Calculated properties

Formula, Symmetry, Case, Theory, Remark, Result
amorphous indium-gallium oxide (1:1 In:Ga), -, "10 O atoms (those within 4 Å of the defect) at an O vacancy (charge 0; the missing O was bonded to 3 In and 1 Ga; nearest metals Ga at 1.5 Å, In at 2.0 Å, In at 2.4 Å, In at 2.5 Å and Ga at 3.5 Å)", r²SCAN, not checked against measurements; a learned potential made the glass, mean initial-state O 1s core-level shift (CLS) in binding energy vs. the same atoms without the defect 0.02 eV
"Si0.5Ge0.5(100)-(2×1), with one H on each dimer atom, then modified (added O: 6.5 per nm²)", -, "recoil ejection of SiHO2 from the surface, kick along the outward normal to the group SiHO2 as a whole with ligands that it shared with its neighbours, which has 1 Si-O, 1 O-Ge and 1 O-Si bonds to the surface and whose Si lies 1.21 Å below the highest atom, 1.22 nm² cell at 0 K", r²SCAN, -, mean Bader charge on the bonded O neighbors before the kick -1.64 e
rhombohedral yttrium oxyfluoride, No. 166, Ag replacing Y, HSE06, less sure for a partly filled d or f shell; the carriers may be the host's own; a charge may not be stable; the host's gap may be too narrow, trap level Et − Ev (+2/0) 1.30 eV; trap depth Ec − Et (+2/0) 5.34 eV
N2O(ads) → NO(ads) + N(ads) on Mo(110) at a CH2CHCH2 precoverage of 2.7 nm⁻², -, periodic surface cell of 1.12 square nanometres, harmonic transition-state theory on r²SCAN+rVV10//rev-vdW-DF2, the same calculation in rev-vdW-DF2 missed its lab check on clean surfaces' barriers; an adsorbed state may be short-lived; it may split as it lands, log10 of the forward rate coefficient in s⁻¹ at 200 °C 6.6; log10 of the forward rate coefficient in s⁻¹ at 300 °C 7.7; log10 of the forward rate coefficient in s⁻¹ at 400 °C 8.5
"the aqueous conversion of [Co(C6H8N3O2)(H2O)3]⁺ (octahedral, quartet, ligand bound by 1 amine N, 1 carboxyl O and 1 ring N, protonated at ring N) to [Co(C6H8N3O2)(H2O)2]⁺ (square pyramidal, quartet, ligand bound by 1 amine N, 1 carboxyl O and 1 ring N, protonated at ring N)", -, "balanced by liquid water; ligand, in any protonation state: L-histidinate", r²SCAN-D4/SMD//B3LYP-D4 with no outer waters, not checked against measurements, standard Gibbs free energy change at 25 °C 14.3 kJ/mol
sigma-9 (114)[1-10] symmetric tilt grain boundary in bcc W containing Al, -, one solute per 0.85 nm² of boundary area, r²SCAN, not checked against measurements, "surface segregation energy from a substitutional site in bulk W, solute at its most stable site on either fracture surface (negative if bound) -2.07 eV"
reaction Ir(EtCp)* + O* → Ir(cyclo[C(CH2CH2)CHCHCHCH])* + OH* on Ir(100), -, -, harmonic transition-state theory on optB88-vdW//rev-vdW-DF2, "the same calculation in rev-vdW-DF2 missed its lab check on barriers; an adsorbate's ring lies on the surface, and has nearly left its metal", "lg(k_rev/s⁻¹) at 300 °C, site-normalised, unit coverages 0.0"
gas-phase oxidative addition Ir(C2H4)(acac) + CH3CH2I ⟶ Ir(C2H4)(C2H5)I(acac), -, acac: acetylacetonate, ωB97X-D3(BJ), -, Ir Hirshfeld charge (product) 0.29 e
α-cristobalite SiO2(101) surface with 4.9 single silanol groups per nm², -, "Si atom (in a molecule with no bond to the surface; bonded to H, 2 O and C) of intact adsorbed SiHMe(OEt)2, coverage 0.61 × 10¹⁴ cm⁻²", HSE06 ΔSCF on r²SCAN+rVV10 geometries, "its lab check passed, but had no case like this", "EB(Si 2p3/2) (adsorbate-free surface E_vac = 0, calibrated to one experimental line) 107.60 eV; Si 2p3/2 chemical shift referenced to the substrate's own Si 2p3/2 line -1.09 eV"
reaction Rh(Me-amd)(CO)2* → Rh(CO)2* + Me-amd* on Rh(111) precovered with 23.5 B per nm², -, "1.57 nm² cell, Me-amd: N,N'-dimethylacetamidinate", optB88-vdW//rev-vdW-DF2, the same calculation in rev-vdW-DF2 missed its lab check on clean surfaces' barriers; the layer has a lower arrangement that the search missed; the surface itself rearranges; the search may have missed a lower arrangement of the layer; DFT didn't follow the whole path; it binds differently on the clean surface, "transition-state energy relative to that on the clean surface, both referenced to the gas phase 1.07 eV"
β-PbF2(111), -, "reaction Pb(C2H5)* + F* + C2H6(g) → Pb(C2H5)2* + HF(g) at a top Pb atom (originally bonded to 7 F), 1.35 nm² cell", r²SCAN+rVV10, not checked against measurements; a state may be metastable; includes a rearrangement of the surface; may include a rearrangement of the surface, reaction energy for uptake of the ligand 2.51 eV
OH/NH-terminated β-Si3N4(0001) with 6.0 OH nm⁻² and 6.0 NH nm⁻², -, "C atom (in C8H25N4Zr; bonded to 3 H and N; one of 8 alike) of reacted Zr(NMe2)4 (turned into C8H25N4Zr (with H from the slab, on O)), coverage 0.67 × 10¹⁴ cm⁻²", r²SCAN ΔSCF on r²SCAN+rVV10 geometries, "its lab check passed, but had no case like this; the surface is metastable, as it has a lower form; other products may be lower", "EB(C 1s) (adsorbate-free surface E_vac = 0, calibrated to one experimental line) 291.03 eV"
the aqueous cleavage of the Si-N bond of SiF3-NHSi(OH)3 (a cluster model of silicon nitride) by water (helped by H3PO4), -, "3 further explicit waters, etchant at 1 mol/L, associative path", ωB97M-V/C-PCM//B3LYP-D4, this method missed its lab check; ωB97M-V's Si-N barriers are far below those from measured etch rates, Gibbs free energy barrier at 25 °C (largest rise from the reactants or any preceding minimum) 56.5 kJ/mol; log10 of the pseudo-first-order Eyring rate constant per bond in s⁻¹ at 25 °C and 1 mol/L etchant 2.9
monoclinic zirconium dioxide, No. 14, "La replacing Zr next to interstitial H, q = 0", r²SCAN, -, net Bader charge of one oxygen atom located 1.0 Å from the centre of the defect -1.38 e; net Bader charge of one oxygen atom located 2.0 Å from the centre of the defect -1.29 e; net Bader charge of one oxygen atom located 2.4 Å from the centre of the defect -1.30 e; net Bader charge of one oxygen atom located 2.5 Å from the centre of the defect -1.35 e; ⟨q_Bader⟩ over 2 Zr atoms at 2.6 Å from the defect centre 2.64 e; net Bader charge of one oxygen atom located 2.8 Å from the centre of the defect -1.37 e
monoclinic hafnia, -, "Zr replacing Hf next to interstitial H, charge 0, spin 1/2, about C1 symmetry, nucleus: O with 3 Hf at 2.13 to 2.21 Å and 1 Zr at 2.21 Å, 2.21 Å from the atom with the most spin", HSE06, this charge is never the stable one, smallest-magnitude principal value of the ¹⁷O hyperfine tensor 1.86 MHz; oxygen-17 hyperfine interaction tensor eigenvalue with the middle absolute value 2.17 MHz; oxygen-17 hyperfine interaction tensor eigenvalue farthest from zero -6.88 MHz; core spin-polarisation contribution to A_iso(¹⁷O) 1.19 MHz
zinc-blende InP, F-43m, "Sn on In's site next to a vacancy of P, charge 0, atom: In with 3 P at 2.59 to 2.71 Å and 1 In at 3.05 Å, 2.1 Å from the defect", PBEsol ΔSCF on r²SCAN geometries, "such values missed their lab check, which had only other elements; one k-point can split like atoms by about 0.3 eV", In 3d core-level shift relative to the perfect crystal -0.20 eV
clean Ta(110), -, "surface Ta atom (bonded to H and 10 Ta, and to As of the adsorbate; 0.1 Å above the adsorbate-free surface's top heavy atom; one of 2 alike) beside reacted AsH3 (split into As (on Ta) and 3 × H (on Ta)), coverage 0.81 × 10¹⁴ cm⁻²", RPBE ΔSCF on r²SCAN+rVV10 geometries, "its lab check passed, but had no case like this; other products may be lower", Ta 4f7/2 core-level binding energy relative to EF (calibrated against one experimental peak) 21.95 eV; Ta 4f7/2 chemical shift referenced to the substrate's own Ta 4f7/2 line 0.38 eV
MoN (molybdenum mononitride), No. 62, "diffusion of interstitial F, along the [010] axis of most rapid transport, exposed to HF and H2 at 1 bar each, treated as a dilute solid solution with no compound precipitation", RPBE + harmonic transition-state theory on rescaled r²SCAN geometries and vibrations, "not checked against measurements; the defect's cell may have distorted, which slightly raises its energy; the small cell strains the saddle, raising its energy", "log10 P (permeability in atoms/m/s, T = 100 °C) -69.1; log10 P (permeability in atoms/m/s, T = 400 °C) -30.7; log10 P (permeability in atoms/m/s, T = 800 °C) -12.8"
hexagonal La2O3, P-3m1, "Ge on La's site, net spin 1 μB at charge 0 and 0 μB at charge -1, in a metastable form at charge -1", HISS + one-dimensional multiphonon theory with HSE06 coupling, "one charge is never the lowest (negative U); one vibration describes it poorly; depends on where the coupling is taken; such values missed their lab check badly, and real capture can be far faster", "direct nonradiative multiphonon electron capture cross section at T = 300 K, initial charge state 0 1.9e-16 cm²"
the reaction SiH2I2* → SiH2I* + I* on Si-terminated PtSi(011) (axes b < a < c) precovered with 6.3 I per nm², -, 1.58 nm² cell, optB88-vdW//rev-vdW-DF2, "the same calculation in rev-vdW-DF2 missed its lab check on clean surfaces' barriers; the barrier may be too high, as the path starts above the reactants' lowest state; the layer rearranges into a higher form than its reference, and a lower one may exist; it binds differently on the clean surface", "transition-state energy relative to that on the clean surface, both referenced to the gas phase 1.73 eV"
TiF4 + In(CH3)3 → Ti(CH3)F3 + In(CH3)2F (gas-phase ligand exchange), -, -, ωB97X-D3(BJ), -, "d(Ti–C) of the new bond in the first product 2.03 Å; Mayer bond order of the first product's new titanium–carbon bond 1.15; q_Hirshfeld(Ti) in product 1 0.74 e; In-F distance (new bond, second product) 1.98 Å; In-F Mayer BO (bond formed, product 2) 0.78; Hirshfeld atomic charge of In in the second reaction product 0.68 e"
amorphous gallium-zinc oxide (2:1 Ga:Zn), -, "O atom (bonded to 2 Ga and 1 Zn at 1.80 to 1.92 Å), quenched structure 5, no defects", r²SCAN with semicore states, such values missed their lab check; a learned potential made the glass, oxygen-17 quadrupolar coupling C_Q 4.56 MHz
a-In–Ga–Zn–O with cation ratio In:Ga:Zn = 10:1:1, -, "In atom (bonded to 5 O; 3.84 Å from the defect) at an O vacancy (charge 0; the missing O was bonded to 2 In, 1 Ga and 1 Zn; nearest metals In at 1.4 Å, Ga at 1.7 Å, In at 2.5 Å, Zn at 2.6 Å and In at 3.5 Å)", HSE06 on r²SCAN geometries, "such values missed their lab check, which had only other elements; a learned potential made the glass", indium-115 quadrupolar coupling C_Q 166 MHz
Al-terminated D023-ZrAl3(110) covered by a NH2 adlayer, -, periodic surface cell of 1.47 square nanometres, optB88-vdW//rev-vdW-DF2, not checked against measurements; the surface itself rearranges; lies above a mixture of thinner and denser layers in rev-vdW-DF2, "ΔEf per adsorbate at 8.2 nm^-2 vs. NH3(g) and H2(g), mean -0.93 eV"
gaseous SnCl4(py), -, name: tetrachloro(pyridine)tin, G0W0@ωB97X-D3(BJ)//ωB97X-D3(BJ), not checked against measurements, "negative of the energy of occupied level 2 relative to vacuum, counted from the highest, degenerate levels grouped 10.8 eV; negative of the energy of occupied level 3 relative to vacuum, counted from the highest, degenerate levels grouped 11.3 eV; negative of the energy of occupied level 4 relative to vacuum, counted from the highest, degenerate levels grouped 11.5 eV; negative of the energy of occupied level 5 relative to vacuum, counted from the highest, degenerate levels grouped 11.6 eV; negative of the energy of occupied level 6 relative to vacuum, counted from the highest, degenerate levels grouped 11.9 eV; negative of the energy of occupied level 7 relative to vacuum, counted from the highest, degenerate levels grouped 12.2 eV"
cubic yttria, -, "Ca replacing Y next to Si replacing Y, charge -1, spin 1/2, on the Y site with 6 O at a mean 2.28 Å and the Y site with 6 O at a mean 2.28 Å, about C1 symmetry, nucleus: Si with 4 O at 1.66 to 1.70 Å, part of the defect, 3.75 Å from the atom with the most spin", PBEsol on HSE06 geometries, this charge is never the stable one; the isotropic part lacks core polarization, A_iso(²⁹Si) -26.0 MHz; anisotropic part b of the silicon-29 hyperfine interaction (where A∥ = a + 2b) -0.62 MHz
bare GaP(110), -, "reaction As(CH3)3(g) → As(CH3)2* + CH3* (dissociative adsorption; As(CH3)2 goes to the P atom and CH3 to the Ga atom) at two bonded surface atoms (bare Ga and bare P), computational cell spanning 1.25 nm^2", transition-state theory on HSE06-D3(BJ)//r²SCAN+rVV10, r2SCAN+rVV10 missed its lab check on barriers; a higher saddle may lie on the way, log10 of the barrier-crossing rate in s⁻¹ per vacant site from the gas phase at 400 °C and 1 Torr -7.7; log10 of the barrier-crossing rate in s⁻¹ per vacant site from the gas phase at 550 °C and 1 Torr -6.0; log10 of the barrier-crossing rate in s⁻¹ per vacant site from the gas phase at 700 °C and 1 Torr -4.8; log10 of the first-order rate constant in s⁻¹ for barrier crossing from the adsorbed state at 400 °C -6.6; log10 of the first-order rate constant in s⁻¹ for barrier crossing from the adsorbed state at 550 °C -3.0; log10 of the first-order rate constant in s⁻¹ for barrier crossing from the adsorbed state at 700 °C -0.5
a-In–Ga–Zn–O with cation ratio In:Ga:Zn = 2:1:2, -, "O atom (bonded to 2 In and 1 Ga; to 2 In and 2 Ga without the defect; 2.26 Å from the defect) at an O vacancy (charge +2; the missing O was bonded to 1 In, 1 Ga and 2 Zn; nearest metals Ga at 2.1 Å, Zn at 2.4 Å, In at 2.6 Å, Zn at 2.8 Å and In at 3.1 Å)", r²SCAN, "not checked against measurements; a learned potential made the glass; includes a lasting rearrangement of the glass; without the cell's charged background, about 0.2 eV higher per unit of positive charge; with the core hole its sign may differ", initial-state chemical shift of the O 1s binding energy from its mean in the defect-free film -0.11 eV; initial-state O 1s core-level binding energy shift relative to the same atom in the defect-free structure -0.29 eV
rock-salt magnesium oxide, -, "Li replacing Mg next to N replacing O, charge +1, spin 1/2, about C1 symmetry, nucleus: O with 5 Mg at 2.02 to 2.07 Å and 1 Li at 2.30 Å, 2.73 Å from the atom with the most spin", r²SCAN on HSE06 geometries, this charge is never the stable one; in a test radical the isotropic part was over 25% off the all-electron value, ¹⁷O Fermi contact term -5.82 MHz; anisotropic ¹⁷O hyperfine coupling constant b (A∥ = a + 2b) -5.31 MHz
amorphous indium-zinc oxide (5:1 In:Zn), -, "In atom (bonded to 5 O; 3.43 Å from the defect) at an O vacancy holding one H (charge -1; as H on metal; the missing O was bonded to 3 In; nearest metals In at 1.8 Å, In at 2.1 Å, In at 2.4 Å, In at 3.4 Å and In at 3.6 Å)", LAK on r²SCAN geometries, "such values missed their lab check, which had only other elements; a learned potential made the glass; it may ionize in a larger cell; metals trap two of the electrons, and in HSE06 such forms are almost never as stable as charge +1", indium-115 quadrupolar coupling C_Q 226 MHz
"interstitial W impurity in hydrogenated silicon nitride dielectric (amorphous SiN:H, [H] = 20 at.%)", -, average of the lowest-energy sites of the cells, PBEsol on r²SCAN geometries, not checked against measurements; the glass is a bond-switching model; this method may prefer other sites, trap level Et − Ev (+2/+1) 0.48 eV
RhAl (rhodium aluminide), No. 221, "Si replacing Rh, chemical potentials bounded by the elemental phases or spontaneous vacancy formation, competing compounds not considered", r²SCAN, not checked against measurements, "solution energy of Si under Rh-rich conditions, relative to bulk Si 3.63 eV; solution energy of Si under Al-rich conditions, relative to bulk Si 1.85 eV"